Calculated properties

the breakup of surface-bound Mo(C₆H₆)₂ into adsorbed Mo(C₆H₆) and C₆H₆ fragments on the (110) face of molybdenum already carrying 4.6 NH per square nanometer (in-plane cell area 1.75 nm²) was studied in harmonic transition-state theory on RPBE//rev-vdW-DF2 (remark: any barrier to entering the layer is left out; the saddle is mainly another motion than the bond's breaking; may be too fast, as any rise to the separated fragments isn't counted), where its base-10 logarithm of the reaction probability per incident gas molecule at 300 °C, if not blocked by the layer equals -18.3. Si₂H₆* → 2 SiH₃* on Cl-precovered Rh(111) (4.0 Cl/nm²) (in-plane cell area 1.01 nm²) was studied in harmonic transition-state theory on optB88-vdW//rev-vdW-DF2 (remark: the same calculation in rev-vdW-DF2 missed its lab check on clean surfaces' barriers; the path may rise further; any barrier to entering the layer is left out; only an estimate, as no saddle converged; further bonds break past the saddle), where its base-10 logarithm of the reaction probability per incident gas molecule at 300 °C, if not blocked by the layer equals 0.0. the reaction Ru(cymene)(chd)* → Ru(cyclo[C(C(CH3)2)CHCHC(CH3)CHCH])(chd)* + H* on Ru(0001) precovered with 10.1 H per nm² (1.59 nm² cell, chd: 1,3-cyclohexadiene, cymene: p-cymene) was studied in harmonic transition-state theory on r2SCAN+rVV10//rev-vdW-DF2 (remark: the same calculation in rev-vdW-DF2 missed its lab check on clean surfaces' barriers; the search may have missed a lower arrangement of the layer; any barrier to entering the layer is left out; may be too fast, as any rise to the separated fragments isn't counted), where its base-10 logarithm of the reaction probability per incident gas molecule at 300 °C, if not blocked by the layer equals 0.0.